Simulation summary

According to r2SCAN+rVV10, cubic ScPtSb(100) on a tetragonal AgLaOS(001) substrate has a shortest distance across of 2.41 Å.
At the r2SCAN+rVV10 level, cubic GaAs(110) on a cubic Si(100) substrate, fit 2 shows a shortest distance across of 2.32 Å.
At the r2SCAN+rVV10 level, P-62m Yb3Si5(10-10) on P63mc CdBr2(0001) [4H polytype] shows a shortest distance across of 3.06 Å and an interface dipole of -0.529 eV.
According to r2SCAN+rVV10, zircon-type ZrSiO4(100) on a rhombohedral CuRhO2(10-14) substrate, fit 2 has a shortest distance across of 1.64 Å.